According to HISS, BaVSn2F8 in P-1 has a theoretical band gap of 2.73 eV.
At the HSE06 level, the (100) face of TaNi5 in Cmmm (7.2 Å film) (remark: doubtful: it includes the strain energy of another functional's geometry) shows a surface energy per unit area of 2.54 J/m2.
According to HSE06, Ge substituting for S (Ge_{S}) in chalcopyrite CuInS2 (1 in 16) has a theoretical largest spacing between adjacent energy levels near the Fermi level of 0.417 eV and a theoretical electronic gap between occupied and empty levels of 0.417 eV. In experiments on undoped CuInS2 (chalcopyrite, I-42d), the band gap is 1.55 eV (direct).
According to HSE06, NiIn6 in P4/mmm has a density of states within about 0.4 eV of the Fermi energy of 0.409 states/eV per atom.
According to r2SCAN, Sc4PdCu2Ga in R-3m has a mean atomic volume of 17.7 Å^3/atom.
At the PBEsol level, the (001) face of GaO in P4_12_12 (9.0 Å film) shows an electron work function of 5.28 eV.
At the PET-MAD-S 1.6 (machine-learned potential) level, the (100) face of ScRhPtSn in I-4m2 (8.4 Å film) shows a surface energy per unit area of 1.35 J/m2.
According to r2SCAN, the (010) face of Bi3SbTe2 in C2/c (20.9 Å film) has a density of states within about 0.2 eV of the Fermi energy of 0.560 states/eV per atom.